Calculated properties

1. Ni3Ge2 (P2/c, No. 13): LDA density of states within about 0.4 eV of the Fermi level 0.505 states/eV per atom
2. TiPtNiZn (I-4m2, No. 119), neutral Zn vacancy defect (Vac_Zn), supercell size: 32 atoms: r2SCAN (remark: doubtful: the average over energy may be far from the value at the Fermi level itself, and can even change the other way) density of states within about 0.4 eV of the Fermi level 0.457 states/eV per atom
3. TaPt6Ga (P4/mmm, No. 123), neutral Ta antisite on the Ga site (Ta_Ga), supercell size: 32 atoms: PBEsol density of states within about 0.4 eV of the Fermi level 0.499 states/eV per atom
4. cementite (Fe3C) (Pnma): PBEsol density of states within about 0.4 eV of the Fermi level 0.986 states/eV per atom, spin polarisation near the Fermi level -0.61 %, largest spin moment on one atom 1.787 μB
5. TaW2Al (Immm, No. 71): OFR2 density of states within about 0.4 eV of the Fermi level 0.928 states/eV per atom
6. Ti3In (Pm-3n, No. 223): rev-vdW-DF2 density of states within about 0.4 eV of the Fermi level 1.436 states/eV per atom
7. Ag4GaSn (C2/m, No. 12), neutral B interstitial defect (B_i), supercell size: 24 atoms: LDA density of states within about 0.4 eV of the Fermi level 0.298 states/eV per atom
8. IrCo (R3m, No. 160), Fe replacing Co (Fe_Co) (site 4 of 4), 6.25% Fe substitution: r2SCAN (remark: not the ground state) density of states within about 0.4 eV of the Fermi level 1.004 states/eV per atom, spin polarisation near the Fermi level -33.33 %, net spin moment of the cell 35.22 μB, largest spin moment on one atom 3.090 μB
9. RuPt2NiAl4 (I4/mmm, No. 139): r2SCAN density of states within about 0.4 eV of the Fermi level 0.317 states/eV per atom
10. Hf3ZrO (Pm-3m, No. 221), S replacing O (S_O), 1 in every 8 substituted: r2SCAN density of states within about 0.4 eV of the Fermi level 0.678 states/eV per atom
11. HfTi2NbN4 (P4mm, No. 99), B replacing N (B_N) (next to 1 Hf, 4 Nb and 1 Ti), 1 in every 16 substituted: HSE06 density of states within about 0.4 eV of the Fermi level 0.310 states/eV per atom
12. hexagonal MnFeP, neutral P antisite on the Fe site (P_Fe), supercell size: 27 atoms: r2SCAN density of states within about 0.4 eV of the Fermi level 0.467 states/eV per atom, spin polarisation near the Fermi level -7.38 %, net spin moment of the cell 38.29 μB, largest spin moment on one atom 3.294 μB
13. PtRh2S4 (I4_1/amd, No. 141): HSE06 density of states within about 0.4 eV of the Fermi level 0.408 states/eV per atom
14. SrLa3Rh8 (R3m, No. 160): GAM density of states within about 0.4 eV of the Fermi level 0.849 states/eV per atom
15. Hf4IrAs (P4/mcc, No. 124): r²SCAN+SOC density of states within about 0.4 eV of the Fermi level 0.784 states/eV per atom
16. Ba4Mg3Zn (P4/mmm), neutral Zn vacancy, 32-atom cell: BEEF-vdW density of states within about 0.4 eV of the Fermi level 1.020 states/eV per atom
17. HfIr3B4 (P6_3/m, No. 176), neutral Hf antisite on the Ir site (Hf_Ir), supercell size: 32 atoms: rev-vdW-DF2 density of states within about 0.4 eV of the Fermi level 0.270 states/eV per atom
18. TiRu6Si5 (Cmmm, No. 65): r2SCAN density of states within about 0.4 eV of the Fermi level 0.171 states/eV per atom
19. FeNiTe, sheet: LDA density of states within about 0.4 eV of the Fermi level 0.813 states/eV per atom, spin polarisation near the Fermi level -22.69 %, largest spin moment on one atom 2.740 μB
20. PtCoO2 (R-3m, No. 166), Ca replacing Pt (Ca_Pt), 14.3% Ca substitution: HSE06 density of states within about 0.4 eV of the Fermi level 0.080 states/eV per atom
21. Ti2MnRh2CuGa2 (P-4m2), neutral Mn-on-Rh antisite (8-fold site), 32-atom cell: HSE12 density of states within about 0.4 eV of the Fermi level 0.228 states/eV per atom
22. Co2ZrSi2 (I4/mmm, No. 139), Ir replacing Co (Ir_Co), 25% Ir substitution: PBEsol density of states within about 0.4 eV of the Fermi level 0.526 states/eV per atom
23. TiMoSe3Te (P3m1, No. 156), P replacing Se (P_Se) (site 2 of 3), 1 in every 12 substituted: HSE06 density of states within about 0.4 eV of the Fermi level 0.270 states/eV per atom
24. La5Sb3Br (P63/mcm), neutral Sb vacancy, 36-atom cell: r²SCAN+SOC density of states within about 0.4 eV of the Fermi level 0.812 states/eV per atom